Simulation summary

With optB88-vdW//r2SCAN+rVV10, we obtain for the reaction MoOCl4 → MoCl4* + O* at a full inhibitor layer of acetylacetone (enol) (bound by Hacac → C5H7O2* + ½ H2; 3.3 per nm²) on bare (110) face of molybdenum (lateral cell area: 1.54 nm²) (remark: not checked against measurements; from a constrained structure, not a true saddle; the adsorbed precursor is ionized, so this holds only at about one per cell; the inhibitors move aside, over an unknown barrier) an energy barrier with respect to the adsorbed state of 1.48 eV. With optB88-vdW//r2SCAN+rVV10, we obtain for the reaction MoOF4 → MoOF3* + F* on model of the native oxide film on cobalt, wurtzite CoO(0001) with bridging OH at a surface density of 5.7 nm⁻² (lateral cell area: 1.40 nm²) (remark: r2SCAN+rVV10 missed its lab check on barriers; a higher saddle may lie on the way; includes a rearrangement of the surface; other bonds change too; this method nearly closes the oxide's gap) an energy barrier with respect to the adsorbed state of 0.66 eV. With HSE06-D3(BJ)//r2SCAN+rVV10, we obtain for the etch step (*O)3Si(CF3) + H2O(g) → (*O)3Si(OH) + CHF3(g) (H2O replacing CF3) on hydroxylated (101) face of α-cristobalite (SiO2) bearing 4.9 Q³ silanols per nm² (periodic slab with a lateral area of 1.63 nm²) (remark: r2SCAN+rVV10 missed its lab check on barriers; a higher saddle may lie on the way) a reaction barrier measured from the adsorbed initial state of 1.71 eV, a transition-state energy minus the sum of the isolated reactant energies of 1.17 eV and an E_a,rev (from adsorbed products) of 2.93 eV. With ωB97M-V//r2SCAN+rVV10, we obtain for the reaction C3H9Si* + H2O → C3H10OSi + H* at a full inhibitor layer of (dimethylamino)trimethylsilane (bound by SiMe3(NMe2) + H* → SiC3H9* + C2H7N; 3.0 per nm²) on hydroxylated monoclinic ZrO2 (-111) surface with a bridging OH density of 4.5 nm⁻² (lateral cell area: 1.33 nm²) (remark: r2SCAN+rVV10 missed its lab check on layers' densities and losses; a lower path may exist) an energy barrier with respect to the adsorbed state of 1.30 eV and a transition-state level, with the zero of energy at the separated reactants of 0.38 eV.